First-principles data

- monoclinic Mo$_4$Zn$_3$MgO$_{16}$ (#5): PBEsol energy of mixing from ZnMoO4 and MgMoO4 in the P2/c structure -0.360 meV/atom